Computed values

According to PBEsol+U, an IrTiO<sub>4</sub>(1 0 0) slab in Cmmm (12.8 Å film) has a D(E) averaged from about 0.2 eV below to about 0.2 eV above E<sub>F</sub> of 0.476 states/eV per atom.
According to DFT-PBEsol, the (010) surface of ZrTiNbN3 in Imm2 (4.4 Å film) has a D(E) averaged from about 0.2 eV below to about 0.2 eV above E<sub>F</sub> of 0.473 states/eV per atom.
According to DFT-PBEsol, a CrB-type NiZr(0 1 0) slab (19.7 Å film) has a D(E) averaged from about 0.2 eV below to about 0.2 eV above E<sub>F</sub> of 0.849 states/eV per atom.
According to DFT (r2SCAN), a NiSiAs(1 1 0) slab in F-43m (3.9 Å film) has a D(E) averaged from about 0.2 eV below to about 0.2 eV above E<sub>F</sub> of 0.666 states/eV per atom.
At the DFT (LDA) level, an AlB2-type NbB<sub>2</sub>(11-20) slab in P6/mmm (10.8 Å film) (remark: doubtful) shows a D(E) averaged from about 0.2 eV below to about 0.2 eV above E<sub>F</sub> of 0.328 states/eV per atom.
According to DFT-PBEsol, a (100) film of NiPdGeSi (about 8 Å thick (on the ordered crystal's own axes), with Ta for the outermost Ge) has a D(E) averaged from about 0.2 eV below to about 0.2 eV above E<sub>F</sub> of 0.530 states/eV per atom.
According to DFT-PBE, a NiCoAs<sub>2</sub>(11-20) slab in P-3m1 (7.2 Å film) has a D(E) averaged from about 0.2 eV below to about 0.2 eV above E<sub>F</sub> of 0.612 states/eV per atom.
According to DFT (r2SCAN), SnTiS<sub>2</sub>Se<sub>2</sub> in C2/m has a D(E) averaged from about 0.2 eV below to about 0.2 eV above E<sub>F</sub> of 0.221 states/eV per atom.
At the DFT-PBEsol level, a rock-salt HfC(0 0 1) slab in Fm-3m (20.9 Å film) shows a D(E) averaged from about 0.2 eV below to about 0.2 eV above E<sub>F</sub> of 0.117 states/eV per atom.
According to DFT-PBEsol, an Al<sub>3</sub>Ba<sub>3</sub>SiGe<sub>2</sub>(10-10) slab in R32 (6.6 Å film) has a D(E) averaged from about 0.2 eV below to about 0.2 eV above E<sub>F</sub> of 0.383 states/eV per atom.
According to DFT-PBEsol, NaZnSb in P4/nmm has a D(E) averaged from about 0.2 eV below to about 0.2 eV above E<sub>F</sub> of 0.113 states/eV per atom.
According to DFT (r2SCAN), a Fe<sub>2</sub>BaS<sub>4</sub>(1 0 0) slab in I4/m (3.6 Å film) (remark: doubtful) has a D(E) averaged from about 0.2 eV below to about 0.2 eV above E<sub>F</sub> of 1.354 states/eV per atom.